Q: What does r²SCAN+rVV10 give for the (11$\bar{2}$0) surface of MgPbS$_2$ in #166 (9.7 Å thick)?
A: The theoretical band gap E$_g$ is 1.01 eV.

Task: estimate the DFT (PBEsol) result for the (110) surface of AsNaSr in #216 (15.1 Å thick).
Answer: theoretical band gap E$_g$ 0.89 eV

Q: What does HSE06 hybrid DFT give for Cs3RbPd2Se4 in Cm?
A: The theoretical band gap E$_g$ is 1.84 eV.

Q: What does HSE06 hybrid DFT give for a (100)-oriented film of dicobalt nitride (≈8 Å thick, Co → Cu substitution at the outermost Co sites)?
A: The theoretical band gap E$_g$ is 0.00 eV.

Task: estimate the HSE06 hybrid DFT result for the (010) surface of Au3In2Sb in Cmcm (3.7 Å film).
Answer: theoretical band gap E$_g$ 0.00 eV

Q: What does HSE06 hybrid DFT give for the (001) surface of Mn$_4$P$_2$U in #136 (8.9 Å thick) (remark: doubtful)?
A: The theoretical band gap E$_g$ is 0.00 eV.

Q: What does DFT (PBEsol) give for CaPd$_2$Sb in #62?
A: The theoretical band gap E$_g$ is 0.00 eV.

Task: estimate the TM result for the (110) surface of Co$_5$Fe in #123 (6.9 Å thick).
Answer: theoretical band gap E$_g$ 0.00 eV

Task: estimate the optPBE-vdW result for Sr12Ag2MgIn in Cmmm.
Answer: theoretical band gap E$_g$ 0.00 eV

Q: What does r²SCAN+D3(BJ) give for the (110) surface of HfS in I41md (13.1 Å film) (remark: doubtful: the gap is so narrow that the bands may be crossed or inverted)?
A: The theoretical band gap E$_g$ is 0.12 eV.

Task: estimate the PBEsol+DMFT result for the (010) surface of Na3SbCo2O6 in C2/m (9.1 Å film).
Answer: theoretical band gap E$_g$ 2.83 eV

Task: estimate the HSE06+D3(BJ) result for NbMo3S4Se4 in Cm.
Answer: theoretical band gap E$_g$ 0.00 eV

Q: What does HSE06 hybrid DFT give for the (110) surface of Mo$_2$RuTi$_2$ in #139 (4.4 Å thick)?
A: The theoretical band gap E$_g$ is 0.00 eV.

Task: estimate the HSE06 hybrid DFT result for CdS$_2$TeZn$_2$ in #156.
Answer: theoretical band gap E$_g$ 1.17 eV

Q: What does DFT-LDA give for the (101) surface of tungsten digermanide in #139 (15.3 Å thick)?
A: The theoretical band gap E$_g$ is 0.00 eV.

Task: estimate the HSE06+D3(BJ) result for a freestanding sheet of Cu$_2$S$_4$V in #111 (1L).
Answer: theoretical band gap E$_g$ 0.00 eV

Task: estimate the B3LYP result for OsSbTe in #14.
Answer: theoretical band gap E$_g$ 1.89 eV

Task: estimate the r2SCAN meta-GGA result for a (110)-oriented film of Cr$_2$V$_3$W$_6$ (about 8 Å thick, orientation given in the ordered crystal's axes, with molybdenum in place of the outermost chromium).
Answer: theoretical band gap E$_g$ 0.00 eV

Q: What does HSE06 hybrid DFT give for the (001) surface of FeNi$_6$Pt$_2$ in #12 (7.2 Å thick)?
A: The theoretical band gap E$_g$ is 0.00 eV.

Q: What does HSE06 hybrid DFT give for a (110)-oriented film of AlPt$_2$Ti (~8 Å thick)?
A: The theoretical band gap E$_g$ is 0.00 eV.

Task: estimate the HSE06 hybrid DFT result for the (010) surface of Co$_4$NiRu in #38 (7.5 Å thick).
Answer: theoretical band gap E$_g$ 0.00 eV

Task: estimate the optB88-vdW result for TaZn in P4/nmm.
Answer: theoretical band gap E$_g$ 0.00 eV

Q: What does DFT (PBEsol) give for the (100) surface of AsGeNiZr in #129 (7.4 Å thick)?
A: The theoretical band gap E$_g$ is 0.00 eV.

Task: estimate the DFT (PBEsol) result for CuAgNb2O6 in P21.
Answer: theoretical band gap E$_g$ 0.81 eV

Q: What does HSE06 hybrid DFT give for the (0001) surface of Co$_9$NbTa$_2$ in #166 (18.5 Å thick)?
A: The theoretical band gap E$_g$ is 0.00 eV.

Q: What does r²SCAN+D3(BJ) give for a sheet of HfSn2S3Se3 in R3 (1 layer)?
A: The theoretical band gap E$_g$ is 0.78 eV.

Task: estimate the PBEsol+SOC result for the dysprosium gold aluminum silicide Dy2AuAl6Si4 in R-3m (remark: not the ground state).
Answer: theoretical band gap E$_g$ 0.00 eV

Q: What does HISS give for the (100) surface of ScCuOS in P4/nmm (10.8 Å film) (remark: doubtful: the cells may differ in a second way, such as a distortion that only some of them made, so their differences needn't come from the stated change)?
A: The theoretical band gap E$_g$ is 3.05 eV.

Q: What does r²SCAN+SOC give for AuCuSn2 in R-3?
A: The theoretical band gap E$_g$ is 0.00 eV.

Task: estimate the HISS+SOC result for a freestanding sheet of NbSeSi in #129 (3-layer-thick film).
Answer: theoretical band gap E$_g$ 0.00 eV

Q: What does HSE12 give for the (001) surface of LiO$_6$Si$_2$Ti in #15 (5.0 Å thick)?
A: The theoretical band gap E$_g$ is 2.55 eV.

Task: estimate the HSE12s result for K4MgCdSn2 in P-6m2.
Answer: theoretical band gap E$_g$ 0.00 eV